{"formula": "AlSb:Mg (F-43m, [Mg] = 1.1×10²¹ cm⁻³, 6.25% of the Al sublattice)", "case": "periodic array of neutral dopants, at the undoped r2SCAN+rVV10 lattice, no spin-orbit coupling", "xc": "LAK on r2SCAN geometries", "remark": "not checked against measurements", "energy of the conduction valley at L relative to the band edge (undoped host) [eV]": 0.216, "change on doping in the energy of the conduction valley at L relative to the band edge [eV]": 0.057, "energy of the conduction valley at Γ relative to the band edge (undoped host) [eV]": 0.706, "change on doping in the energy of the conduction valley at Γ relative to the band edge [eV]": 0.043}
{"formula": "GaP (F-43m) at a substitutional Mg doping level of 7.7×10²⁰ cm⁻³ (Ga-site dopant fraction x = 3.12%)", "case": "periodic array of neutral dopants, at the undoped r2SCAN lattice, no spin-orbit coupling", "xc": "TASK on r2SCAN geometries", "remark": "not checked against measurements", "energy of the conduction valley at L relative to the band edge (undoped host) [eV]": 0.232, "change on doping in the energy of the conduction valley at L relative to the band edge [eV]": -0.009, "energy of the conduction valley at Γ relative to the band edge (undoped host) [eV]": 0.797, "change on doping in the energy of the conduction valley at Γ relative to the band edge [eV]": 0.020}